Computed values

Cl/Si(001)-(2×1) with ε∥ = −3.0%, reaction H(g) + Cl* → HCl(g) (abstraction by a radical) at a surface Si atom, 2.22 nm² cell by HSE06-D3(BJ)//r2SCAN+rVV10 with a CCSD(T) cluster correction (remark: r2SCAN+rVV10 missed its lab check on barriers) => energy barrier measured from the adsorbed state 0.53 eV, relative energy of the transition state (zero = separated reactants) 0.51 eV, reverse activation barrier measured from the adsorbed final state 1.08 eV, effective energy barrier including the desorption step (largest climb from any state to any later state) 0.53 eV
a-SiO2 with 4.1 F atoms/nm², etch step (*O)2SiF2 + H2O(g) → (*O)SiF2(OH) + *OH (H2O breaking the Si-O back bond), at the Si that starts bonded to F at 1.56, F at 1.58, O at 1.60 and O at 1.61 Å, whose 1.61 Å bond breaks, 1.45 nm² cell by rev-vdW-DF2//r2SCAN+rVV10 (remark: r2SCAN+rVV10 missed its lab check on barriers; one patch of a glass that a learned potential made; one site of one small amorphous model; the surface is metastable, as it has a lower form) => activation energy Ea with respect to the adsorbed reactant state 1.09 eV, transition state energy ETS referenced to the free reactants 0.78 eV, reverse activation barrier 0.83 eV, overall activation energy (maximum energy increase from any state to any subsequent state) 1.09 eV